DFT results

Task: estimate the r²SCAN+rVV10 result for amorphous Si$_{0.72}$Ca$_{0.28}$O$_{1.32}$N$_{0.27}$ (remark: a learned potential made the glass).
Answer: density ρ 2.655 g cm⁻³, modulus of elasticity 79.0 GPa, average cation coordination number 4.57, mean nearest-neighbour bond distance 1.940 Å and formation energy -2.74 eV/atom

Q: What does r²SCAN with HSE06's shift give for amorphous Al$_2$O$_3$-TiO$_2$-Ta$_2$O$_5$-HfO$_2$ (38.5 mol% TiO$_2$, 15.4 mol% Ta$_2$O$_5$ and 7.7 mol% HfO$_2$, balance Al$_2$O$_3$) (remark: a learned potential made the glass)?
A: The calculated E$_g$ (Tauc) is 4.38 eV and the refractive index at 633 nm is 1.991.

Task: estimate the r²SCAN+rVV10 result for amorphous SiO$_2$-P$_2$O$_5$-ZnO (16.9 mol% ZnO and 13 mol% P$_2$O$_5$, balance SiO$_2$) (remark: a learned potential made the glass).
Answer: density ρ 2.596 g cm⁻³, modulus of elasticity 60.2 GPa, average cation coordination number 4.00, mean nearest-neighbour bond distance 1.651 Å and formation energy -2.65 eV/atom

Task: estimate the r2SCAN meta-GGA result for amorphous Sn$_{0.51}$Zn$_{0.25}$In$_{0.24}$O$_{1.63}$ (remark: a learned potential made the glass).
Answer: static dielectric constant 14.7

Task: estimate the r2SCAN meta-GGA result for amorphous Ga$_2$O$_3$-SnO$_2$ (49.6 mol% SnO$_2$, balance Ga$_2$O$_3$) (remark: a learned potential made the glass).
Answer: static dielectric constant 12.6

Q: What does r²SCAN+rVV10 give for amorphous Si$_{0.45}$Al$_{0.38}$Ba$_{0.17}$O$_{1.11}$N$_{0.35}$ (remark: a learned potential made the glass)?
A: The density ρ is 3.416 g cm⁻³, the modulus of elasticity is 96.5 GPa, the average cation coordination number is 4.72, the mean nearest-neighbour bond distance is 2.062 Å and the formation energy is -2.65 eV/atom.

Q: What does r²SCAN+rVV10 give for amorphous Se$_{48}$Ge$_{38}$As$_{14}$ (remark: a learned potential made the glass)?
A: The density ρ is 4.635 g cm⁻³, the modulus of elasticity is 27.9 GPa, the CN_avg is 2.88, the mean nearest-neighbour bond distance is 2.445 Å and the formation energy is -0.107 eV/atom.

Task: estimate the r²SCAN+rVV10 result for amorphous Si95Mg5 oxynitride with 51% N (remark: a learned potential made the glass).
Answer: density ρ 2.787 g cm⁻³, modulus of elasticity 158 GPa, average cation coordination number 4.01, mean nearest-neighbour bond distance 1.718 Å and formation energy -1.88 eV/atom

Q: What does r²SCAN with HSE06's shift give for amorphous Te$_{68}$Ga$_{17}$Ge$_{15}$ (remark: a learned potential made the glass)?
A: The refractive index at 1550 nm is 3.871.

Q: What does r²SCAN with HSE06's shift give for amorphous Sb31Ge20Sn6Te43 (remark: a learned potential made the glass)?
A: The refractive index at 1550 nm is 5.396.

Q: What does r2SCAN meta-GGA give for amorphous Si31B24Al23Ti22 oxide (remark: a learned potential made the glass)?
A: The static dielectric constant is 6.47.

Task: estimate the r²SCAN+rVV10 result for amorphous Nb$_2$O$_5$-TiO$_2$-WO$_3$ (37.6 mol% TiO$_2$ and 12 mol% WO$_3$, balance Nb$_2$O$_5$) (remark: a learned potential made the glass).
Answer: density ρ 4.464 g cm⁻³, modulus of elasticity 82.7 GPa, average cation coordination number 5.57, mean nearest-neighbour bond distance 1.945 Å and formation energy -2.89 eV/atom